First-principles data

| crystal | system | method | remark | energy change from the stoichiometric interface (relative to O2 and N2 at 0 K, uncorrected) [eV per O replaced] |
|---|---|---|---|---|
| orthorhombic (Pca2_1) HfO<sub>2</sub>(111) ferroelectric capacitor with Ru(0001) electrodes at zero bias | 6 cation planes thick, hcp Ru strained to fit the film, abrupt single-domain model, polarization counted from cubic fluorite, with 1/2 O removed and 1/2 N added for each outermost cation at its top interface, polarized away from the top interface | r²SCAN+rVV10 | not checked against measurements; includes any change in the interface's reconstruction | 2.33 |